ferroelectric orthorhombic HfO2, fluorine–scandium complex (F_{O}–Sc_{Hf}), q = -1, S = 1/2, 3-fold coordinated O site with a mean Hf–O distance of 2.10 Å, approximate C1 symmetry / HSE06 hybrid DFT (remark: this charge is never the stable one; the electron may be partly the host's own) / net unpaired spin on all fluorine atoms combined 0.08 electrons / net unpaired spin on all hafnium atoms combined 0.61 electrons / net unpaired spin on all oxygen atoms combined 0.31 electrons / net unpaired spin on all scandium atoms combined 0.01 electrons
monoclinic ZrO2 (space group P21/c), fluorine–yttrium complex (F_{O}–Y_{Zr}), q = +1, S = 1/2, 3-fold coordinated O site with a mean Zr–O distance of 2.09 Å, approximate C1 symmetry / PBEsol on HSE06 geometries / net unpaired spin on all fluorine atoms combined 0.00 electrons / net unpaired spin on all oxygen atoms combined 1.05 electrons / net unpaired spin on all yttrium atoms combined 0.00 electrons / net unpaired spin on all zirconium atoms combined -0.05 electrons
wurtzite GaN (space group P63mc), Mn on Ga's site next to interstitial F, charge -1, spin 2, about Cs symmetry / HSE06 hybrid DFT / net unpaired spin on all fluorine atoms combined 0.01 electrons / net unpaired spin on all gallium atoms combined 0.08 electrons / net unpaired spin on all manganese atoms combined 3.78 electrons / net unpaired spin on all nitrogen atoms combined 0.13 electrons
rutile GeO2 (space group P42/mnm), fluorine–vacancy complex (F_{O}–V_{O}), q = 0, S = 1/2, approximately C_2v symmetry / DD-PBE0 on HSE06 geometries / net unpaired spin on all fluorine atoms combined 0.03 electrons / net unpaired spin on all germanium atoms combined 0.57 electrons / net unpaired spin on all oxygen atoms combined 0.40 electrons
rock-salt MgO, fluorine–vacancy complex (F_{O}–V_{Mg}), q = +2, S = 3/2, approximately C_2v symmetry / DD-PBE0 on HSE06 geometries (remark: HSE06, which gave the structure, may spread the hole too far) / net unpaired spin on all fluorine atoms combined 0.00 electrons / net unpaired spin on all magnesium atoms combined -0.05 electrons / net unpaired spin on all oxygen atoms combined 3.05 electrons